Simulation summary

At the DFT-HSE06 level, a (001)-cut slab of MnGaSn (approx. thickness 12 Å, Ge instead of the outermost Sn) (remark: doubtful) shows a vacuum work function of 4.7 eV.

At the OFR2 level, a neutral scandium-site vacancy (site 3 of 3) in Sc<sub>8</sub>C<sub>5</sub> [No. 12] (periodic cell with 26 atoms) shows an electronic density of states near the Fermi level (within about 0.4 eV) of 0.415 states/eV per atom.

At the DFT-PBEsol level, the (100) surface of HgZn4Te5 [Imm2] (8.7 Å film) shows a calculated band gap E<sub>g</sub> of 1.5 eV.

According to DFT-r2SCAN, a (10-10)-oriented CoV surface [No. 194] (12.2 Å thick layer) (remark: doubtful) has a vacuum work function of 4.3 eV.

According to mBEEF, Mo substituting for Mn in Y2MnPt3Si4 [P-4m2] (1 in 4) has an electronic density of states near the Fermi level (within about 0.4 eV) of 0.373 states/eV per atom, a near-E<sub>F</sub> spin polarization of -1.50 %, a total spin magnetic moment of the cell of 10.28 Bohr magnetons and a max. atomic spin moment m<sub>s</sub> of 3.706 Bohr magnetons.

According to DFT-PBEsol, SrCaLaFe<sub>3</sub>O<sub>9</sub> [No. 156] has a cell volume per atom of 11 Å³/atom.

According to HSEsol, indium substituting for magnesium in MgZrPtPd [No. 216] (on 1 of 8 sublattice sites) has an electronic density of states near the Fermi level (within about 0.4 eV) of 0.472 states/eV per atom.

According to TASK, a neutral gallium-site vacancy (site 2 of 2) in ordered In<sub>0.5</sub>Ga<sub>0.5</sub>N [No. 38] (periodic cell with 32 atoms) has a total spin magnetic moment of the cell of 3 Bohr magnetons and a max. atomic spin moment m<sub>s</sub> of 0.652 Bohr magnetons.

At the DFT-r2SCAN level, ScHf<sub>4</sub>N<sub>4</sub> [No. 87] shows an a-axis lattice constant of 7.185 Å, a length of lattice vector c of 4.496 Å, a density ρ of 11.66 g cm⁻³, a mean distance to the closest neighbouring atom of 2.185 Å and a shortest interatomic contact of 2.172 Å.

At the OFR2 level, Ta<sub>3</sub>TiMo<sub>2</sub>Pt<sub>2</sub> [No. 107] (remark: doubtful: it includes the strain energy of another functional's geometry) shows a Ti<sub>2</sub>MoPt–Ta<sub>2</sub>MoPt mixing energy (P4/mmm endmembers as reference) of -14.76 meV per atom.

According to HSEsol+SOC, a (110)-oriented ZrAuGa surface [No. 62] (3.4 Å thick layer) has a calculated band gap E<sub>g</sub> of 0.0 eV.

According to MGGAC, silicon substituting for oxygen (1-fold site) in tetragonal PbTiO<sub>3</sub> (on 1 of 18 sublattice sites) has a total spin magnetic moment of the cell of 2.002 Bohr magnetons and a max. atomic spin moment m<sub>s</sub> of 0.400 Bohr magnetons.

According to DFT (LDA), a neutral Te vacancy (site 4 of 4) in MgCd7Te8 [Fmm2] (32-atom cell, from the pure elements) (remark: doubtful: it includes the strain energy of another functional's geometry) has a formation energy of 3.3 eV.

According to DFT-r2SCAN, a (100)-oriented Sr<sub>2</sub>TiPtO<sub>6</sub> surface [No. 87] (8.2 Å thick layer) has a surface energy γ of 1.4 J m-2.

According to DFT (LDA), V<sub>10</sub>CuAu [No. 12] has an electronic density of states near the Fermi level (within about 0.4 eV) of 1.106 states/eV per atom.

According to r2SCAN+D3(BJ)-ATM, the neutral oxygen interstitial in Mg<sub>3</sub>RhCu<sub>2</sub> [No. 164] (36-atom supercell, elemental reference states) (remark: doubtful: it includes the strain energy of another functional's geometry) has a formation energy of -3.3 eV.